Computed values

HSE06 on r2SCAN geometries gives a Ga atom (bonded to 4 O at 1.79 to 1.86 Å) in amorphous Ga-Zn oxide (Ga:Zn = 5:1) (defect-free, quenched sample 7) (remark: such values missed their lab check; a learned potential made the glass) a quadrupole coupling C_Q of ⁷¹Ga of -15.8 MHz.
harmonic transition-state theory on RPBE//rev-vdW-DF2 gives Co(CH$_2$CHCH$_2$)(CO)$_3$* → Co(CH$_2$CHCH$_2$)(CO)$_2$* + CO* on Co-precovered, Si-terminated CoSi$_2$(111) (6.1 Co/nm²) (1.49 nm² cell) (remark: the barrier may be far too high, as the path may not begin at the reactant's lowest pose; may be too fast, as any rise to the separated fragments isn't counted) a log10 of the reaction probability per collision from the gas (300 °C) of -2.8.
PBEsol ΔSCF on r2SCAN+rVV10 geometries gives a Si atom (in C4H10NSi; bonded to N, and to 3 Rh of the surface) of reacted SiH3(NEt2) (split into C4H10NSi (on Rh) and 3 × H (on Rh)) on bare Rh(111) (coverage 1.01 per nm²) (remark: not checked against measurements; other products may be lower) a core-level Si 2p3/2 binding-energy shift (relative to Si bonded to 3 H and N in gaseous SiH3(NEt2), after adding the adsorbate-free surface's work function) of -1.74 eV.
HSE06 on r2SCAN geometries gives an O atom (bonded to 1 In and 2 Ga; 2.87 Å from the defect) at an O vacancy with one H 2.3 Å away (charge -1; as H on metal; the missing O was bonded to 1 In and 3 Ga; the metals nearest to the vacant site are Ga at 1.6 Å, Ga at 1.7 Å, Ga at 2.3 Å, In at 2.7 Å and Ga at 3.3 Å) in In-Ga-O in the amorphous phase (In:Ga at. ratio 1:2) (remark: such values missed their lab check; a learned potential made the glass; metals trap two of the electrons, and in HSE06 such forms are almost never as stable as charge +1) a quadrupole coupling C_Q of ¹⁷O of 5.94 MHz.